Simulation summary

According to GGA-PBEsol, scandium orthoaluminate(11-20) surface (space group R3c, no. 161) (t_film = 10.1 Å) has an electron affinity χ of 2.79 eV. According to optB88-vdW, a two-dimensional crystal of Sn4S5Se3 (space group Cm, no. 8) (layer count 2) (remark: doubtful) has an electron affinity χ of 5.54 eV. According to HSE, a sheet of rhombohedral Bi2Se3 (space group R-3m) (2 layers) has an electron affinity χ of 4.98 eV. According to GGA-PBEsol, SiSn(100) surface (space group Ama2, no. 40) (film thickness: 8.4 Å, termination: H) has an electron affinity χ of 3.62 eV. According to GGA-PBEsol, GeSiO4(010) surface (space group Pc, no. 7) (t_film = 21.2 Å) has an electron affinity χ of 4.98 eV. According to PBE0@PBE, the (100) surface of SiGe (space group Ama2) (3.9 Å film, hydrogen-capped) has an electron affinity χ of 2.24 eV. According to PBE+D3(BJ), a sheet of Bi2Te3 (space group R-3m) (1 layer) has an electron affinity χ of 4.32 eV. When Bi2Te3 (R-3m) is measured, the electron affinity is 5.2 eV. According to HSE06@PBE, RbNaClI(110) surface (space group P4mm, no. 99) (t_film = 6.5 Å) has an electron affinity χ of 1.64 eV. According to LAK, SnSiO4(010) surface (space group Pc, no. 7) (t_film = 5.3 Å) has an electron affinity χ of 5.25 eV. According to rev-vdW-DF2, a two-dimensional crystal of GeBiSbTe4 (space group R3m, no. 160) (1 layer thick) (remark: doubtful) has an electron affinity χ of 4.45 eV. At the GGA-PBEsol level, BaAg2S2(11-20) surface (space group P-3m1, no. 164) (t_film = 8.8 Å) shows an electron affinity χ of 3.13 eV. According to LDA, the (11-20) surface of ScCdInO4 (space group R3m) (7.0 Å film) has an electron affinity χ of 4.64 eV.